Computed values

formula & system & functional & remark & NQCC C_Q for ¹⁷O [MHz] & EFG asymmetry parameter η \\
\hline
amorphous InGaZnO4 & O atom (neighbours Ga at 1.78 Å (which has 4 O), In at 2.07 Å (6 O), In at 2.36 Å (6 O); 2.98 Å from the defect) at an O vacancy holding two H (charge 0; as two H on metals; the missing O was bonded to 2 In and 1 Zn; nearest metals In at 2.0 Å, In at 2.4 Å, Zn at 3.2 Å, Ga at 3.3 Å and Ga at 3.6 Å) & r²SCAN & such values missed their lab check; a learned potential made the glass & 4.62 & 0.80 \\
amorphous mixed oxide of indium, gallium and zinc in the atomic proportions 2:2:1 & O atom (bonded to 1 In, 1 Ga and 1 Zn at 1.83 to 2.09 Å), no defects, quench #3 & r²SCAN & such values missed their lab check; a learned potential made the glass & 5.73 & 0.50 \\
amorphous mixed oxide of indium, gallium and zinc in the atomic proportions 1:1:2 & O atom (of a hydroxyl; neighbours Ga at 1.85 Å (which has 4 O), In at 2.16 Å (5 O); H at 0.990 Å; 0.99 Å from the defect) at interstitial H (charge +1; as a hydroxyl; nearest metals Ga at 2.4 Å, Ga at 2.6 Å, In at 2.8 Å, Zn at 3.1 Å and In at 3.3 Å) & LAK on r²SCAN geometries & such values missed their lab check; a learned potential made the glass & 7.35 & 0.63 \\
amorphous In-Zn oxide (In:Zn = 1:1) & O atom (bonded to 3 In and 1 Zn at 1.90 to 2.38 Å), defect-free, quenched sample 1 & r²SCAN & such values missed their lab check; a learned potential made the glass & 2.38 & 0.24 \\